Relaxed structures from a DFT study of Al on Si's site next to interstitial H in SiC (P63mc)

They can include metastable forms and reference structures, such as a clean host or a free molecule. Learned potentials proposed many of the starting structures, and made any amorphous part.

A periodic cell (AlC80HSi79), relaxed in HSE06:
161
Lattice="-6.1558 10.6622 0 7.6948 -2.6655 -10.0772 -12.3116 -5.3311 0" pbc="T T T"
Si 1.536 -2.661 -10.076
H -7.114 2.997 -8.934
C -6.155 -5.332 -8.189
C -3.074 -5.331 -8.186
C -7.694 -2.664 -8.188
C -4.616 -2.665 -8.189
C -1.541 -2.667 -8.191
C 1.539 -2.663 -8.187
C 4.617 -2.666 -8.189
C -9.227 0.001 -8.205
C -6.154 0.004 -8.185
C -3.079 0.001 -8.189
C -0.001 -0.001 -8.187
C 3.078 0.001 -8.188
C -10.769 2.67 -8.205
C -4.618 2.663 -8.182
C -1.536 2.666 -8.189
C 1.54 2.665 -8.188
C -6.159 5.33 -8.184
C -3.079 5.33 -8.187
C 0.001 5.332 -8.195
C -7.644 2.694 -8.023
Si -4.614 -6.218 -7.561
Si -6.155 -3.554 -7.56
Si -3.081 -3.552 -7.557
Si 0.001 -3.551 -7.56
Si -7.691 -0.887 -7.561
Si -4.616 -0.892 -7.557
Si -1.541 -0.89 -7.562
Si 1.541 -0.886 -7.557
Si 4.616 -0.888 -7.558
Si -9.24 1.774 -7.586
Si -3.072 1.778 -7.557
Si 0.001 1.778 -7.559
Si 3.079 1.776 -7.558
Si -4.617 4.442 -7.55
Si -1.537 4.443 -7.559
Si 1.541 4.446 -7.567
Si -3.078 7.107 -7.559
Si 0.004 7.108 -7.567
Si -6.109 1.749 -7.481
Si -7.696 4.496 -7.482
C -7.696 -6.219 -5.661
C -9.233 -3.555 -5.661
C -6.155 -3.554 -5.666
C -3.08 -3.553 -5.661
C -10.768 -0.882 -5.674
C -7.691 -0.884 -5.666
C -4.617 -0.89 -5.661
C -1.544 -0.891 -5.669
C 1.54 -0.887 -5.661
C -12.303 1.777 -5.674
C -9.221 1.784 -5.683
C -3.074 1.778 -5.66
C 0.001 1.779 -5.667
C -10.768 4.443 -5.667
C -4.617 4.442 -5.654
C -1.536 4.444 -5.664
C -6.158 7.108 -5.667
C -3.077 7.107 -5.666
C -6.136 1.767 -5.614
C -7.695 4.463 -5.616
Si -0.007 -0.002 -5.051
Si 1.54 2.673 -5.052
Si -1.532 7.993 -5.052
Si -9.235 -5.331 -5.028
Si -6.152 -5.332 -5.047
Si -7.693 -2.661 -5.046
Si -4.619 -2.666 -5.037
Si -1.541 -2.666 -5.041
Si -9.229 0.005 -5.047
Si -6.152 -0.01 -5.02
Si -3.079 -0.001 -5.039
Si -10.766 2.667 -5.047
Si -7.688 2.669 -5.029
Si -4.603 2.667 -5.018
Si -1.535 2.667 -5.039
Si -9.24 5.34 -5.02
Si -6.149 5.34 -5.021
Si -3.075 5.332 -5.037
Si 0.004 5.333 -5.045
Si -4.62 7.994 -5.05
C -10.776 -2.651 -3.171
C -7.694 -2.656 -3.163
C -12.309 0.001 -3.155
C -9.234 0.003 -3.157
C -3.085 -0.002 -3.152
C -0.018 -0.005 -3.171
C -13.839 2.656 -3.171
C -10.769 2.664 -3.156
C -12.303 5.327 -3.164
C -7.699 7.994 -3.152
C -4.629 7.984 -3.169
C -9.24 -5.334 -3.12
C -4.62 -2.667 -3.147
C -6.157 -0.004 -3.138
C -7.696 2.664 -3.144
C -4.612 2.667 -3.137
C -1.539 2.667 -3.149
C -9.237 5.333 -3.139
C -6.155 5.329 -3.14
C -3.076 5.331 -3.148
Si -10.819 -4.418 -2.548
Si -7.665 -4.425 -2.535
Si -12.312 -1.772 -2.519
Si -9.235 -1.776 -2.527
Si -6.157 -1.777 -2.511
Si -3.081 -1.778 -2.518
Si -13.846 0.885 -2.518
Si -10.772 0.889 -2.522
Si -7.697 0.887 -2.515
Si -4.619 0.888 -2.513
Si -1.55 0.888 -2.521
Si -15.391 3.502 -2.548
Si -12.311 3.553 -2.527
Si -9.235 3.553 -2.515
Si -6.156 3.552 -2.513
Si -3.075 3.556 -2.512
Si -10.773 6.219 -2.511
Si -7.695 6.219 -2.515
Si -4.619 6.213 -2.515
Si -6.159 8.883 -2.529
C -10.894 -4.38 -0.683
C -15.395 3.418 -0.682
C -13.775 6.262 -0.664
C -12.318 -1.764 -0.622
C -9.237 -1.779 -0.63
C -6.153 -1.766 -0.617
C -13.842 0.878 -0.622
C -10.773 0.889 -0.627
C -7.7 0.886 -0.622
C -4.625 0.891 -0.621
C -1.569 0.887 -0.628
C -6.162 3.545 -0.621
C -12.314 3.553 -0.63
C -9.235 3.553 -0.622
C -3.079 3.554 -0.62
C -10.762 6.217 -0.618
C -7.693 6.217 -0.622
C -4.63 6.195 -0.624
C -9.238 8.884 -0.624
C -6.158 8.884 -0.634
Al -15.447 5.298 -0.409
Si -10.784 -2.662 -0.01
Si -7.691 -2.664 -0.009
Si -12.312 0 -0.002
Si -9.238 -0.004 -0.004
Si -3.092 0 -0.001
Si -0.025 0.008 -0.022
Si -13.852 2.655 -0.009
Si -10.776 2.665 -0.003
Si -7.699 2.66 0.001
Si -4.618 2.666 0
Si -1.541 2.665 -0.003
Si -12.307 5.333 -0.008
Si -9.229 5.331 0
Si -6.16 5.32 -0.001
Si -3.077 5.33 -0.002
Si -10.775 7.995 0.001
Si -7.696 7.996 -0.007
Si -4.621 7.972 -0.021

A periodic cell (AlC80HSi79, charge -2), relaxed in HSE06:
161
Lattice="-6.1558 10.6622 0 7.6948 -2.6655 -10.0772 -12.3116 -5.3311 0" pbc="T T T"
Si -6.158 -5.331 -10.07
Si 0.005 -5.33 -10.071
Si -7.695 -2.662 -10.076
Si -4.617 -2.666 -10.072
Si -1.532 -2.664 -10.071
Si 1.541 -2.667 -10.074
Si -9.239 -0.003 -10.06
Si -6.158 0 -10.075
Si -3.075 -0.002 -10.075
Si 0.002 0.006 -10.061
Si -10.771 2.66 -10.07
Si -7.697 2.662 -10.071
Si 1.548 2.66 -10.075
Si -3.069 5.326 -10.06
C -6.157 -5.333 -8.181
C -3.074 -5.329 -8.186
C -7.68 -2.664 -8.196
C -4.612 -2.667 -8.184
C -1.534 -2.662 -8.184
C 1.544 -2.667 -8.186
C 4.613 -2.661 -8.19
C -9.251 -0.009 -8.183
C -6.159 -0.001 -8.186
C -3.083 -0.01 -8.187
C 0 0.021 -8.185
C 3.082 -0.011 -8.197
C -1.593 2.633 -8.244
C 1.587 2.638 -8.222
C -10.77 2.673 -8.183
C -7.698 2.664 -8.184
C -4.629 2.664 -8.19
C -6.148 5.328 -8.183
C -3.049 5.313 -8.177
C 0 5.391 -8.242
Si -4.614 -6.219 -7.556
Si -6.153 -3.552 -7.555
Si -3.071 -3.552 -7.557
Si 0.006 -3.553 -7.559
Si -7.714 -0.887 -7.559
Si -4.619 -0.891 -7.557
Si -1.526 -0.876 -7.556
Si 1.529 -0.876 -7.561
Si 4.61 -0.893 -7.555
Si -9.24 1.761 -7.555
Si -6.161 1.777 -7.557
Si -3.088 1.772 -7.568
Si 3.096 1.766 -7.56
Si -7.69 4.442 -7.558
Si -4.594 4.444 -7.559
Si -3.07 7.089 -7.56
Si -0.003 7.115 -7.565
Si -0.011 1.875 -7.524
Si -1.428 4.378 -7.527
Si 1.449 4.403 -7.524
H -0.01 3.558 -6.942
C -7.692 -6.233 -5.66
C -9.156 -3.598 -5.7
C -6.137 -3.553 -5.661
C -3.074 -3.561 -5.662
C -7.693 -0.888 -5.662
C -4.618 -0.889 -5.662
C -1.55 -0.911 -5.66
C 1.539 -0.888 -5.663
C -10.756 -0.787 -5.668
C -0.082 1.712 -5.668
C -12.321 1.787 -5.665
C -9.222 1.798 -5.659
C -6.161 1.777 -5.662
C -3.098 1.777 -5.667
C -10.772 4.443 -5.661
C -7.69 4.449 -5.662
C -4.619 4.442 -5.66
C -6.152 7.109 -5.663
C -3.079 7.107 -5.661
C -1.555 4.45 -5.633
Si -9.227 -5.321 -5.051
Si -7.697 -2.677 -5.051
Si -6.159 -5.332 -5.044
Si -4.611 -2.667 -5.043
Si -1.539 -2.672 -5.041
Si -12.3 0.001 -5.04
Si -9.237 0.014 -5.041
Si -6.161 -0.003 -5.042
Si -3.077 0.002 -5.046
Si -0.014 -0.003 -5.043
Si -10.776 2.661 -5.045
Si -7.694 2.672 -5.042
Si -4.621 2.664 -5.043
Si -1.538 2.653 -5.041
Al 1.534 2.668 -5.046
Si -9.234 5.328 -5.041
Si -6.151 5.334 -5.041
Si -3.078 5.331 -5.033
Si -4.612 8.003 -5.045
Si -1.538 7.994 -5.042
C -9.235 -5.33 -3.15
C -4.616 -2.665 -3.157
C -6.155 -0.001 -3.15
C -3.077 0.001 -3.154
C -10.774 2.663 -3.152
C -7.692 2.666 -3.154
C -4.617 2.665 -3.151
C -12.314 5.33 -3.153
C -9.234 5.329 -3.152
C -6.154 5.332 -3.152
C -7.694 7.994 -3.151
C -4.615 7.997 -3.155
C -10.771 -2.666 -3.055
C -7.694 -2.665 -3.15
C -12.311 0.001 -3.14
C -9.227 0.003 -3.141
C 0 -0.004 -3.144
C -13.852 2.665 -3.148
C -1.542 2.664 -3.14
C -3.082 5.333 -3.141
Si -10.774 -4.431 -2.509
Si -7.701 -4.44 -2.522
Si -12.302 -1.784 -2.508
Si -9.243 -1.782 -2.509
Si -6.158 -1.78 -2.519
Si -3.08 -1.776 -2.524
Si -13.847 0.887 -2.517
Si -10.771 0.883 -2.518
Si -7.695 0.888 -2.515
Si -4.616 0.887 -2.521
Si -1.535 0.888 -2.518
Si -9.234 3.548 -2.523
Si -15.391 3.558 -2.519
Si -12.313 3.552 -2.521
Si -6.156 3.553 -2.52
Si -3.075 3.553 -2.517
Si -10.777 6.221 -2.525
Si -7.694 6.218 -2.516
Si -4.615 6.224 -2.517
Si -6.152 8.888 -2.52
C -10.773 -4.453 -0.608
C -12.32 -1.773 -0.606
C -9.222 -1.772 -0.607
C -6.15 -1.779 -0.622
C -13.848 0.89 -0.622
C -10.77 0.886 -0.62
C -7.689 0.892 -0.621
C -4.615 0.887 -0.629
C -1.538 0.887 -0.619
C -9.234 3.546 -0.637
C -15.391 3.552 -0.623
C -12.311 3.553 -0.624
C -6.156 3.55 -0.633
C -3.08 3.554 -0.622
C -13.853 6.22 -0.623
C -10.78 6.222 -0.639
C -7.696 6.217 -0.627
C -4.614 6.223 -0.63
C -9.238 8.887 -0.638
C -6.151 8.885 -0.633
Si -10.77 -2.666 -0.004
Si -3.078 -0.003 0.001
Si -4.62 2.664 0
Si -12.313 5.333 -0.001
Si -9.246 5.324 -0.013
Si -7.695 8.008 -0.012
